Computed values

[r2SCAN shifted to the HSE06 gap] CsNbO(SO4)2 in Pnma: RI (long-wavelength limit) = 1.69, electronic contribution to the dielectric constant = 2.84, real part of the complex refractive index at 589 nm = 1.71, birefringence in the long-wavelength limit = 0.040, birefringence at 589 nm = 0.039, V-number = 40
[r2SCAN+U shifted to the HSE06 gap] Pb5Ti5O14 in P1: RI (long-wavelength limit) = 2.64, electronic contribution to the dielectric constant = 6.97, real part of the complex refractive index at 589 nm = 3.05, birefringence in the long-wavelength limit = 0.107, birefringence at 589 nm = 0.338, photon energy hν at the 1 per micron onset of direct absorption = 1.45 eV
[r2SCAN+rVV10 shifted to the HSE06 gap] C16H16BrNO in P21: RI (long-wavelength limit) = 1.78, electronic contribution to the dielectric constant = 3.17, real part of the complex refractive index at 589 nm = 1.83, birefringence in the long-wavelength limit = 0.177, birefringence at 589 nm = 0.211, V-number = 22
[r2SCAN shifted to the HSE06 gap] Pr2W2O9 in P21/c: RI (long-wavelength limit) = 2.15, electronic contribution to the dielectric constant = 4.64, real part of the complex refractive index at 589 nm = 2.21, birefringence in the long-wavelength limit = 0.108, birefringence at 589 nm = 0.125, V-number = 29
[r2SCAN+rVV10 shifted to the HSE06 gap] Tl3PrS3 in P21/m: RI (long-wavelength limit) = 2.73, electronic contribution to the dielectric constant = 7.44, real part of the complex refractive index at 589 nm = 3.11, birefringence in the long-wavelength limit = 0.074, birefringence at 589 nm = 0.177, photon energy hν at the 1 per micron onset of direct absorption = 2.26 eV
[r2SCAN shifted to the HSE06 gap] Cs2HfMo3O12 in C2/c: RI (long-wavelength limit) = 1.84, electronic contribution to the dielectric constant = 3.37, real part of the complex refractive index at 589 nm = 1.88, birefringence in the long-wavelength limit = 0.057, birefringence at 589 nm = 0.061, V-number = 30
[r2SCAN+rVV10 shifted to the HSE06 gap] C2H3Cd2N3O5S in C2/c: RI (long-wavelength limit) = 1.72, electronic contribution to the dielectric constant = 2.94, real part of the complex refractive index at 589 nm = 1.74, birefringence in the long-wavelength limit = 0.107, birefringence at 589 nm = 0.114, V-number = 50
[r2SCAN+U+rVV10 shifted to the HSE06 gap] Rb2LiVBr6 in C2/m: RI (long-wavelength limit) = 1.85, electronic contribution to the dielectric constant = 3.42, real part of the complex refractive index at 589 nm = 1.91, birefringence in the long-wavelength limit = 0.022, birefringence at 589 nm = 0.034, V-number = 14